Simulation summary

crystal	space group	case	theory	remark	result
gaseous RhI4	-	name: rhodium tetraiodide	ωB97M-V//ωB97X-D3(BJ)	spin-contaminated	iodine 5p content of the orbital vacated by vertical electron removal 67 %; rhodium 4d content of the orbital vacated by vertical electron removal 32 %; hole-orbital RMS radius (vertical ionisation) 2.4 Å
bixbyite In2O3	Ia-3	Si on In's site, charge +1, S6 symmetry, local vibrational mode: the 2nd highest of 3 found about its light atoms, in a phonon gap	DFT (r2SCAN)	further local modes may be missing; may lie within the host's longitudinal optical band	proportion of the vibrational mode's kinetic energy carried by an O neighbour 1.86 Å away from the Si of the defect (2nd greatest share of 6 such neighbours) 0.04; kinetic energy distribution (KED) fraction for the 3rd most contributing of 6 O atoms located 1.86 Å from the defect Si 0.04; mode kinetic energy fraction on the 4th largest contributor of the 6 O neighbours 1.86 Å from the defect's Si 0.04; mode kinetic energy fraction on the 5th largest contributor of the 6 O neighbours 1.86 Å from the defect's Si 0.03; mode kinetic energy fraction on the 6th largest contributor of the 6 O neighbours 1.86 Å from the defect's Si 0.02
first transition state in the aqueous cleavage of the Ge-H bond of Ge(SiH3)2F-H (a cluster model of SiGe) by HF	-	3 further explicit waters, etchant at 1 mol/L, associative path; at this point: Ge-F forms and H transfer	B3LYP-D4/C-PCM	-	d(Ge–H) for the bond to the leaving group 1.539 Å; magnitude of the unstable-mode frequency 406 cm^-1; length of the partially formed Ge-F bond 2.327 Å; attack angle relative to the bond to the leaving group 83 degrees
Si	-	pair made of the H interstitial and substitutional S, charge +1, atom: S with 3 Si at 2.33 Å, part of the defect	r2SCAN ΔSCF	such values missed their lab check, which had only other elements; one k-point can split like atoms by about 0.3 eV	initial-state component of the S 2p XPS chemical shift, referenced to sulfur substituting for silicon in the 0 charge state 0.24 eV
[Fe(C3H4N2)(H2O)5]³⁺(aq)	-	octahedral, sextet, ligand bound by 1 ring N, protonated at ring N; ligand, in any protonation state: pyrazole	B3LYP-D4/C-PCM with no outer waters	-	bond distance from Fe to the endocyclic N atom of the ligand 2.024 Å; length of the shortest Fe–OH₂ bond 2.034 Å; d_max(Fe–OH2) 2.079 Å
CaRh2P2 (calcium rhodium phosphide)	I4/mmm	r2SCAN lattice parameters and atomic positions	LAK	-	(ρ₀λ)_a, constant mean free path 28.0 ×10⁻¹⁶ Ω m²; (ρ₀λ)_c, constant mean free path 12.4 ×10⁻¹⁶ Ω m²; resistivity × mean free path (constant MFP, based on direction-averaged conductivity) 19.7 ×10⁻¹⁶ Ω m²
an O vacancy with added NH near the interface of amorphous SiO2 on amorphous InGaZnO4	-	1.3 Å into the amorphous InGaZnO4 from interface 1	hybrid DFT (HSE06)	one site in one model; a metastable level; the passivant doesn't stay bonded at the defect; includes a wider rearrangement of the stack; this method missed its lab check	thermodynamic charge-state transition energy (+3/+2) measured from the valence band top of amorphous InGaZnO4 1.23 eV; thermodynamic charge-state transition energy (+2/+1) measured from the valence band top of amorphous InGaZnO4 1.47 eV
bare Al(111)	-	N atom (bonded to 3 Al of the surface) of adsorbed atomic N, coverage 0.91 per nm²	r2SCAN ΔSCF on r2SCAN+rVV10 geometries	its lab check passed, but had no case like this	Fermi-referenced N 1s XPS binding energy calibrated to a single measured peak 395.52 eV